formula	system	method	remark	segregation energy from its most stable site in bulk Ru (negative if bound) [eV]
C interstitial at the asymmetric 86° (8 -9 1 5)/(4 -3 -1 -15) grain boundary in hcp Ru	site at rank 53 of 84 in descending stability according to a machine-learned interatomic potential, solute atoms per area 0.97 nm⁻²	RPBE	not checked against measurements	-0.33